Simulation summary

Crystal	Functional	d_min(adatom–Ir) at the saddle point of the lowest-energy hopping path [Å]	Height above the topmost atom of the clean surface at the saddle point of the lowest-barrier hop [Å]	Atoms-in-molecules (AIM) charge at the saddle point of the minimum-barrier hop [e]	Magnitude of the Hirshfeld atomic spin population N↑ − N↓ of the adatom at the easiest hop's saddle point [μB]
a single Ti adatom on Ir(100)	r²SCAN+rVV10	2.26	1.80	1.32	0.00